compound & system & method & remark & quadrupole coupling C_Q of ¹⁷O [MHz] \\
\hline
a-InGaZnO₄ cooled at a rate of 270 × 10¹² K/s & O atom (bonded to 1 In and 2 Ga; 2.87 Å from the defect) at interstitial H (charge -1; as H on metal; nearest metals Ga at 1.6 Å, Ga at 2.3 Å, In at 2.5 Å, Ga at 3.0 Å and Ga at 3.2 Å) & LAK on r2SCAN geometries & such values missed their lab check; a learned potential made the glass; usually not the lowest form at this charge & 5.40 \\